Calculated properties

| Compound | Theory | Shortest center-to-ligand Sb-N distance [Å] | Maximum Sb-N distance between the central atom and its ligands [Å] | q(Sb) of the central atom, IAO [e] | Atoms-in-molecules (AIM) charge of the central Sb atom [e] |
|---|---|---|---|---|---|
| gaseous Sb(NMe2)3 | PBE0-D3(BJ) | 2.022 | 2.039 | 1.10 | 1.61 |